## TaNb2VO10 [Pm], at 6 GPa
r2SCAN meta-GGA results
remark: doubtful
mean electron effective mass: 1.36 m_e

## hexagonal In<sub>2</sub>S<sub>4</sub>Zn [#186], under uniaxial strain of -3% in the [1-100] direction, other dimensions fixed
PBE+D3(BJ) results
mean distance to the nearest neighbour: 2.424 Å
shortest distance from S to its first shell of neighbours: 2.278 Å
longest distance from S to its first shell of neighbours: 2.701 Å